Simulation summary

reaction Rh(cod)(Cp)* + O* → Rh(cod)* + cyclo[CH(O)CHCHCHCH]* on Rh(211), cod: 1,5-cyclooctadiene
functional: harmonic transition-state theory on RPBE//rev-vdW-DF2
remark: an adsorbate's ring lies on the surface, and has nearly left its metal; only an estimate, as no saddle converged
log10 of the forward rate constant in s⁻¹ (200 °C, per site at unit coverages): -0.9
log10 of the forward rate constant in s⁻¹ (300 °C, per site at unit coverages): 1.4
log10 of the forward rate constant in s⁻¹ (400 °C, per site at unit coverages): 3.1